Calculated properties

crystal; space group; system; method; remark; result
Zr10MnSb5; C2; -; PBEsol; -; "density of states N(E) averaged over approximately EF ± 0.4 eV 0.854 states/eV per atom; spin polarization P close to the Fermi level 1.76 %; maximum spin magnetic moment on a single atom 2.099 μB"
cubic Pd₂NiZn intermetallic; #225; -; WC; -; "density of states N(E) averaged over approximately EF ± 0.4 eV 1.253 states/eV per atom; spin polarization P close to the Fermi level -53.71 %; maximum spin magnetic moment on a single atom 0.547 μB"
Ti3NbIr4Co4; Imm2; -; PBEsol; -; "density of states N(E) averaged over approximately EF ± 0.4 eV 0.730 states/eV per atom; maximum zone-centre vibrational frequency of the computational cell 291.2 cm-1; ΔH_mix relative to NbIrCo (P63/mmc) and TiIrCo (P63/mmc) -4.493 meV atom⁻¹"
Ba2Pt6GeAs; R-3m; P substituting for As, 1 in 4; rev-vdW-DF2; -; density of states N(E) averaged over approximately EF ± 0.4 eV 0.402 states/eV per atom
cubic ScTiIrCo intermetallic; #216; neutral Sc antisite on the Ir site, supercell of 32 atoms; r2SCAN; -; "density of states N(E) averaged over approximately EF ± 0.4 eV 0.525 states/eV per atom; spin polarization P close to the Fermi level 43.54 %; total spin moment per cell 7.973 μB; maximum spin magnetic moment on a single atom 1.531 μB"
rhombohedral MnFe₅Ni intermetallic; #160; -; LDA; doubtful; "density of states N(E) averaged over approximately EF ± 0.4 eV 1.583 states/eV per atom; spin polarization P close to the Fermi level -18.04 %; maximum spin magnetic moment on a single atom 2.451 μB"
La2Rh3Co2B4; Fmmm; neutral La vacancy, 33-atom cell; HSE06; -; density of states N(E) averaged over approximately EF ± 0.4 eV 0.167 states/eV per atom
orthorhombic strontium palladium phosphide Sr₂Pd₃P₃; #71; Ca substituting for Sr (next to 6 P and 8 Pd), with 12.5% calcium; r2SCAN; -; density of states N(E) averaged over approximately EF ± 0.4 eV 0.341 states/eV per atom